Computed values

formula & system & theory & remark & result \\
\hline
hydrogen-terminated Ge(111) surface & reaction BH3(g) + H* → BH2* + H2(g) (exchange with a surface group; the two bonds swap partners) at a surface Ge atom, surface supercell of 1.25 nm² & r²SCAN+rVV10 & - & bond distance of the new B-Ge bond in the product state 2.02 Å \\
Si$_{0.5}$Ge$_{0.5}$(100)-p(2×2) (bare surface, buckled dimers) & reaction B2H6 → B2H5* + H*, supercell area of 1.22 nm² & r²SCAN+rVV10 & one random arrangement of the alloy; other bonds change too & product-state length of the newly formed B–Ge bond 2.06 Å; product-state length of the newly formed H–Si bond 1.50 Å \\